Ga₂AgHf₃ (P4/mmm) by optPBE-vdW => electronic DOS in a window of about ±0.2 eV centered on the Fermi energy 0.737 states/eV per atom, GH 47.26 GPa, polycrystalline Young's modulus (Hill) 124.2 GPa, elastic stiffness c11 162.9 GPa, elastic stiffness c12 85.23 GPa, elastic stiffness c13 83.63 GPa
Ag₃WNbTa (Pm) by r²SCAN => electronic DOS in a window of about ±0.2 eV centered on the Fermi energy 0.794 states/eV per atom, directionally averaged bare plasma frequency 5.851 eV, orientation-averaged ρλ product 8.075 10⁻¹⁶ Ω m²